Q: What does EAM (force field) give for Fe4Pt3Ni (P4/mmm)?
A: The bulk elastic modulus is 188 GPa.

Task: estimate the MACE-MPA-0 (machine-learned potential) result for C5 Ta3 W2 (Immm).
Answer: bulk elastic modulus 374 GPa

Task: estimate the PET-OMat-S (machine-learned potential) result for Cu1 Ga1 Ge3 (P3₁21).
Answer: bulk elastic modulus 59 GPa

Task: estimate the SevenNet-l3i5 (machine-learned potential) result for In2 N6 Sc1 Y3 (Pmmm).
Answer: bulk elastic modulus 159 GPa

Q: What does PBEsol give for Co6 Hf1 Si6 (P6/mmm)?
A: The bulk elastic modulus is 223 GPa.

Task: estimate the MACE-MPA-0 (machine-learned potential) result for Na2AgCl3 (C2/m).
Answer: bulk elastic modulus 27 GPa

Task: estimate the PET-MAD-S 1.6 (machine-learned potential) result for As1 Au1 N2 V4 (P6̄m2).
Answer: bulk elastic modulus 180 GPa

Q: What does LDA give for La2 Mg1 Pt2 (P4/mbm)?
A: The bulk elastic modulus is 89 GPa.

Q: What does PBEsol give for As2 S1 Sc6 Se3 (C2)?
A: The bulk elastic modulus is 93 GPa.

Q: What does PBEsol give for Mo1 Ni5 Pt6 (Immm)?
A: The bulk elastic modulus is 260 GPa.

Q: What does PET-OMat-S+D3(BJ) (machine-learned potential) give for Al3 Br12 In1 (C2)?
A: The bulk elastic modulus is 17 GPa.

Task: estimate the PBEsol result for Al4 Co5 Fe1 (P4/mmm).
Answer: bulk elastic modulus 197 GPa